## rutile TiO2 (P42/mnm), Os on Ti's site, charge -1, spin 1/2, about C2h symmetry, nucleus: O with 2 Ti at 1.89 to 1.95 Å and 1 Os at 2.02 Å, 2.02 Å from the atom with the most spin, mean of 2 alike
r²SCAN on HSE06 geometries results
¹⁷O quadrupole coupling constant: -3.44 MHz
local spin population from Voronoi analysis: 0.051 electrons

## InGaZnO4 (P2/m), Tc on Ga's site, Ga and Zn ordered in rows, charge +1, spin 3/2, about Cs symmetry, nucleus: O with 1 Tc at 1.89 Å and 2 Zn at 2.02 Å, 1.89 Å from the atom with the most spin
r²SCAN on HSE06 geometries results
¹⁷O quadrupole coupling constant: -5.19 MHz
local spin population from Voronoi analysis: 0.147 electrons

## rutile GeO<sub>2</sub> (P4<sub>2</sub>/mnm), Cu<sub>Ge</sub>, charge -2, spin 1/2, about C2h symmetry, nucleus: O with 2 Ge at 1.80 to 1.81 Å and 1 Cu at 2.00 Å, 2.0 Å from the atom with the most spin, mean of 2 alike
hybrid DFT (HSE06) results
remark: the sign means little, as η is near 1
¹⁷O quadrupole coupling constant: -7.20 MHz
EFG asymmetry parameter η: 0.92

## monoclinic HfO<sub>2</sub> (P2<sub>1</sub>/c), (F<sub>O</sub> + In<sub>Hf</sub>) complex, charge +1, spin 1/2, on the O site with 3 Hf at a mean 2.08 Å, about C1 symmetry, nucleus: O with 3 Hf at 2.04 to 2.19 Å, 2.77 Å from the atom with the most spin
hybrid DFT (HSE06) results
remark: the sign means little, as η is near 1
¹⁷O quadrupole coupling constant: -1.46 MHz
EFG asymmetry parameter η: 0.95

## α-Al<sub>2</sub>O<sub>3</sub> (R-3c), (Ca<sub>Al</sub> + V<sub>O</sub>) complex, charge 0, spin 1/2, about C1 symmetry, nucleus: O with 4 Al at 1.87 to 1.98 Å, 3.28 Å from the atom with the most spin
r²SCAN on HSE06 geometries results
¹⁷O quadrupole coupling constant: 2.17 MHz
local spin population from Voronoi analysis: 0.056 electrons

## α-quartz SiO<sub>2</sub>, (Ge<sub>Si</sub> + Cu<sub>i</sub>) complex, charge +2, spin 1/2, about C1 symmetry, nucleus: O with 2 Si at 1.65 to 1.67 Å and 1 Cu at 2.24 Å, 2.24 Å from the atom with the most spin
hybrid DFT (HSE06) results
remark: the sign means little, as η is near 1
¹⁷O quadrupole coupling constant: -4.61 MHz
EFG asymmetry parameter η: 0.96

## ordered Hf<sub>0.5</sub>Zr<sub>0.5</sub>O<sub>2</sub> (Pc), (F<sub>O</sub> + Sr<sub>Hf</sub>) complex, polar orthorhombic phase, Hf and Zr in alternate (001) planes, charge 0, spin 1/2, on the O site with 2 Hf and 1 Zr at a mean 2.11 Å, about C1 symmetry, nucleus: O with 2 Hf at 2.12 to 2.19 Å, 1 O at 2.26 Å and 1 Zr at 2.26 Å, with the most spin
r²SCAN on HSE06 geometries results
remark: this charge is never the stable one; the defect's images may have set the spin's place
¹⁷O quadrupole coupling constant: -6.97 MHz
local spin population from Voronoi analysis: 0.483 electrons

## monoclinic ZrO<sub>2</sub>, Ga<sub>Zr</sub>, charge +1, spin 1, about C1 symmetry, nucleus: O with 3 Zr at 2.08 to 2.18 Å and 1 O at 2.32 Å, 5.13 Å from the atom with the most spin
r²SCAN on HSE06 geometries results
remark: a lower, rearranged state exists
¹⁷O quadrupole coupling constant: -3.73 MHz
local spin population from Voronoi analysis: 0.257 electrons

## HfSiO4 (I41/amd), F on O's site next to P on Si's site, charge +1, spin 1/2, about Cs symmetry, nucleus: O with 1 P at 1.54 Å and 2 Hf at 2.26 Å, 1.54 Å from the atom with the most spin
r²SCAN on HSE06 geometries results
remark: this charge is never the stable one
¹⁷O quadrupole coupling constant: -5.12 MHz
local spin population from Voronoi analysis: 0.083 electrons

## cubic Y2O3 (Ia-3), Ca on Y's site next to Ge on Y's site, charge +1, spin 1/2, on the Y site with 6 O at a mean 2.28 Å and the Y site with 6 O at a mean 2.28 Å, about C1 symmetry, nucleus: O with 4 Y at 2.20 to 2.36 Å, 2.75 Å from the atom with the most spin
r²SCAN on HSE06 geometries results
¹⁷O quadrupole coupling constant: 1.18 MHz
local spin population from Voronoi analysis: 0.084 electrons

## beta-Ga2O3 (C2/m), Pb on Ga's site, charge 0, spin 1/2, on the Ga site with 6 O at a mean 2.00 Å, about Cs symmetry, nucleus: O with 2 Ga at 1.81 Å and 1 Pb at 2.19 Å, 2.19 Å from the atom with the most spin
r²SCAN on HSE06 geometries results
remark: this charge is never the stable one
¹⁷O quadrupole coupling constant: 6.33 MHz
local spin population from Voronoi analysis: 0.102 electrons

## hexagonal La<sub>2</sub>O<sub>3</sub>, Cr<sub>La</sub>, charge +1, spin 1, about C3v symmetry, nucleus: O with 1 Cr at 1.82 Å and 3 La at 2.40 to 2.41 Å, 1.82 Å from the atom with the most spin
r²SCAN on HSE06 geometries results
¹⁷O quadrupole coupling constant: -3.95 MHz
local spin population from Voronoi analysis: 0.066 electrons

## ZrSiO<sub>4</sub> (I4<sub>1</sub>/amd), (N<sub>O</sub> + V<sub>O</sub>) complex, charge +2, spin 1/2, about Cs symmetry, nucleus: O with 1 Si at 1.63 Å and 2 Zr at 2.15 to 2.21 Å, 2.97 Å from the atom with the most spin, mean of 2 alike
DD-PBE0 on HSE06 geometries results
remark: the sign means little, as η is near 1
¹⁷O quadrupole coupling constant: -2.62 MHz

## zincite (ZnO), (Cu<sub>Zn</sub> + S<sub>O</sub>) complex, charge +2, spin 1/2, about C1 symmetry, nucleus: O with 4 Zn at 1.94 to 1.98 Å, 4.84 Å from the atom with the most spin
r²SCAN on HSE06 geometries results
¹⁷O quadrupole coupling constant: 0.81 MHz
local spin population from Voronoi analysis: 0.017 electrons